Simulation summary

When an In atom (bonded to 7 O; 3.68 Å from the defect) at interstitial H (charge -1; as H on metal; nearest metals Zn at 1.8 Å, Zn at 2.0 Å, Ga at 2.0 Å, Ga at 2.8 Å and Zn at 3.1 Å) in amorphous InGaZnO4 (cooled at 3 K/ps) is calculated with DFT (r2SCAN) (remark: not checked against measurements; a learned potential made the glass; usually not the lowest form at this charge; without the cell's charged background, about 0.2 eV higher per unit of positive charge; with the core hole its sign may differ), the initial-state In 1s core-level shift (CLS) from the mean In binding energy in the defect-free film is 0.18 eV and the initial-state ΔBE(In 1s) vs. the same atom without the defect is -0.02 eV.